Computed values

WC run on BiSbI6, sheet (remark: doubtful: it includes the strain energy of another functional's geometry) finished: mixing energy relative to isostructural BiI3 and SbI3 sheets = 0.389 meV atom⁻¹